According to WC, Hf on the Sc site in hexagonal Ti3Sc [P6_3/mmc] (1 in 6) (remark: doubtful: it includes the strain energy of another functional's geometry) has a substitution energy of -0.21 eV.

According to HSE06, the (110) tetragonal Pd3Hf5 surface [P4/mmm] (6.9 Å film) has a calculated bandgap energy of 0.00 eV.

At the r2SCAN level, Au on the Ga site in chalcopyrite silver selenogallate (1 in 8) (remark: doubtful: the moment doesn't fit the electron count, so bands are partly filled on this k-mesh) shows a net μ_spin per cell of 0.586 μB and a max. atomic spin moment ms of 0.065 μB.

According to BEEF-vdW, the (100) surface of Ti2WGe2 [P4/mbm] (13.2 Å film) has a workfunction of 4.43 eV.

According to r2SCAN+rVV10, monoclinic ordered In0.8Ga0.2P0.2As0.8 [Cm] has a mh* (harmonic average over directions) of 0.075 m0.

According to HISS, the (001) cubic TaTlF6 surface [Fm-3m] (9.4 Å film) has a calculated Eg (direct) of 7.437 eV.

According to HSE06, the (001) face of spodumene (AlLiSi2O6) (4.9 Å film) has an electron affinity (EA) of 2.84 eV.

According to HSE06, a neutral In vacancy (site 1 of 2) in CaIn6Sn [P4/mmm] (32-atom cell, from the pure elements) (remark: doubtful: it includes the strain energy of another functional's geometry) has a defect formation enthalpy ΔHf of 0.62 eV.

At the HSE12 level, tetragonal W3HfN2 [P4mm] shows a bulk modulus B0 of 333 GPa.

At the r2SCAN level, SrPbGeSe4 [Ama2] shows a formation energy of -1.03 eV per atom.

At the HSE06 level, the (010) monoclinic ordered Mg0.4Cd0.4Zn0.2S surface [Cm] (6.0 Å film) shows a calculated Eg (direct) of 3.455 eV.

At the LDA level, a neutral C vacancy in CsRbC2 [Pnma] (32-atom cell) shows a net μ_spin per cell of 2 μB and a max. atomic spin moment ms of 1.534 μB.